{"compound": "PbZrO3", "space_group": "Amm2, No. 38", "system": "-1.5% uniaxial strain along [001]", "method": "AK13", "electron effective mass [electron masses]": 0.44}
{"compound": "dimorphite (As4S3)", "system": "at 1 GPa", "method": "N12", "electron effective mass [electron masses]": 0.96}